First-principles data

r²SCAN run on amorphous InGaZnO4, O atom (bonded to 2 Ga and 2 Zn; 2.43 Å from the defect) at interstitial H (charge -1; as H on metal; nearest metals Zn at 1.7 Å, Ga at 1.8 Å, Zn at 2.7 Å, Ga at 2.9 Å and Zn at 3.0 Å) (remark: such values missed their lab check; a learned potential made the glass; usually not the lowest form at this charge) finished: ¹⁷O quadrupole coupling C_Q (eQV_zz/h) = -3.63 MHz, EFG asymmetry parameter η = 0.81